[r²SCAN+rVV10] Pt2Mo-type MoNi2, -1.5% biaxial strain in the (001) plane: DOS within ~0.2 eV of EF = 0.653 states/eV per atom, average vF = 4.009 10⁵ m/s, elastic strain energy = 8.044 meV atom⁻¹, mean in-plane normal stress in the tension-positive convention = -7.342 GPa
[HSE] In2AlGaP2Sb2 [Cm], -2.4% biaxial strain in the (010) plane: volume per atom = 26 Å^3/atom
[r²SCAN+D3(BJ)] PO2 [Im-3] (remark: doubtful; without LO-TO splitting): highest phonon wavenumber at q = 0 (without LO–TO splitting) = 1461 1/cm
[r²SCAN] Sr2Ga2Si2PN5 [P1]: calculated electronic band gap = 2.9 eV
[BEEF-vdW] RuAu3 intermetallic [Cmmm]: DOS within ~0.2 eV of EF = 0.754 states/eV per atom, average vF = 3.717 10⁵ m/s
[GGA-PBEsol] magnesium iridium antimonide (MgIrSb) [F-43m]: elastic stiffness c44 = 40.63 GPa, isotropic Poisson ratio (VRH) = 0.353, polycrystalline longitudinal sound velocity = 4.278 km/s, transverse sound velocity vt of the polycrystalline aggregate = 2.037 km/s, Debye temperature from elastic wave velocities = 251.9 K
[HSE] molybdenum nitride (Mo2N) [P-31m], on the lattice of Ta2N: lowest zone-center optical phonon frequency (negative if imaginary) = 119.0 1/cm
[GGA-PBEsol] In4Ga2P3As3 [P3m1], at 3 GPa (remark: without LO-TO splitting): highest phonon wavenumber at q = 0 (without LO–TO splitting) = 375 1/cm
[GGA-PBEsol] lithium calcium zinc antimonide (Li2CaZnSb2) [P-4m2]: hole eff. mass (directional harmonic avg.) = 0.281 mₑ, shear modulus (VRH average) = 16.11 GPa, Hill-averaged Young's modulus = 42.25 GPa, elastic stiffness c11 = 64.87 GPa, elastic stiffness c12 = 20.24 GPa
[revPBE0] ordered Mg0.25Hg0.75Te [Amm2]: calculated electronic band gap = 1.1 eV
[r²SCAN] Sr2SiS4 [Ama2]: lowest zone-center optical phonon frequency (negative if imaginary) = 41.57 1/cm
[revM11] Ca2MgAsSb [Cmc21]: calculated electronic band gap = 6.1 eV
[HSE] InAlPAs [Pmm2], on the lattice of InGaPAs: lowest zone-center optical phonon frequency (negative if imaginary) = 51.78 1/cm
[HSE12s] ZrTiPSe2 [P2/m]: calculated electronic band gap = 0.0 eV
[GGA-PBEsol] Y2Mn2CSi2 [C2/m], at 1.5 GPa: volume per atom = 15 Å^3/atom
[PET-OMAD-S (machine-learned potential)] Sc2Y3AlN6 [Cmmm]: volume per atom = 12 Å^3/atom
[mTASK] CrReFeAl intermetallic [Pmmm]: DOS within ~0.4 eV of EF = 0.681 states/eV per atom
[DSH+SOC] lanthanum indium selenide (LaInSe2) [R3m]: calculated electronic band gap = 1.7 eV
[PET-OMAD-S (machine-learned potential)] Sc2Ga3AlN6 [Cmmm]: lowest zone-center optical phonon frequency (negative if imaginary) = 134.6 1/cm
[MS-B86bl] yttrium aluminum gallium nitride (Y6AlGaN2) [Fm-3m]: DOS within ~0.4 eV of EF = 0.386 states/eV per atom
[GGA-PBEsol] magnesium zirconium titanium oxide (Mg2ZrTi3O10) [Cm]: static dielectric constant κ = 23
[r²SCAN] ordered Cs0.5Rb0.5Br [P-6m2], 1 + 1 superlattice: highest Gamma-point phonon wavenumber of the calculated cell = 96.06 1/cm
[HSE] Cs2KOI [P4/mmm]: volume per atom = 38 Å^3/atom
[PET-OMat-S (machine-learned potential)] NaCl-type CrC, -0.8% biaxial strain in the (110) plane: lowest zone-center optical phonon frequency (negative if imaginary) = 416.2 1/cm
[GGA-PBEsol] BeZn3O4 [I-42m] (remark: without LO-TO splitting): highest phonon wavenumber at q = 0 (without LO–TO splitting) = 671 1/cm
[GGA-PBEsol] lanthanum yttrium gold germanide (LaYAuGe) [Amm2], on the lattice of LaYRhGe: λe-ph = 0.651, conduction-electron mean free path at room temperature = 2.612 nm
[MACE-MPA-0 (machine-learned potential)] ordered Ta1.5Nb2.5Pt [Amm2]: E_f = -0.2 eV/atom
[r²SCAN+SOC] rubidium zinc gold sulfide (RbZnAuS2) [Cmme]: volume per atom = 25 Å^3/atom
[GGA-PBEsol] Pd3Ni3Ge2Si [P-62m]: elastic stiffness c33 = 225.3 GPa, elastic stiffness c44 = 98.92 GPa, isotropic Poisson ratio (VRH) = 0.357, polycrystalline longitudinal sound velocity = 5.381 km/s, transverse sound velocity vt of the polycrystalline aggregate = 2.536 km/s, Debye temperature from elastic wave velocities = 362.7 K
[MACE-MPA-0 (machine-learned potential)] barium strontium zirconium oxide (BaSrZr2O6) [Imm2]: volume per atom = 15 Å^3/atom
[SevenNet-0 (machine-learned potential)] scandium ruthenium gallium germanide (Sc3RuGa3Ge2) [P-62m]: volume per atom = 17 Å^3/atom
[HSE] magnesium copper indium sulfide (MgCu2In2S5) [Cm]: calculated minimum direct band gap = 1.309 eV